Simulation summary

Crystal, Symmetry, Case, Method, Remark, Result
HfMoO5, C2/m, -, r²SCAN, -, volume per atom 14.3 Å³/atom
ordered In0.5Ga0.5Te, No. 187, -, r²SCAN+D4, doubtful: it includes the strain energy of another functional's geometry, enthalpy of formation -0.42 eV per atom
MgCd4ZnS6, No. 156, biaxially strained by -1.2% in the (10-10) plane, GGA-PBEsol, -, CBM effective mass 0.16 mₑ
CaAg2GeO4, No. 121, -, GGA-PBEsol, -, volume per atom 15.0 Å³/atom
RuPt, No. 123, biaxially strained by +0.8% in the (001) plane, r²SCAN, -, lattice strain perpendicular to the (001) planes -0.825 %
Li4ZrTiSi2O10, No. 99, biaxially strained by -2.4% in the (001) plane, rigid-ion Morse (force field), doubtful: it relaxed to a cell whose proportions differ from the given one's by over 8%, elastic strain energy 13.32 meV atom⁻¹; mean in-plane stress σ∥ (positive = tensile) -8.834 GPa
CoPd2Au2Cu, No. 6, biaxially strained by -1% in the (001) plane, EAM (force field), -, elastic strain energy 2.466 meV atom⁻¹; mean in-plane stress σ∥ (positive = tensile) -2.779 GPa
NaIn2CrF6, No. 225, -, PBE+U, -, largest atomic spin magnetic moment 2.910 μB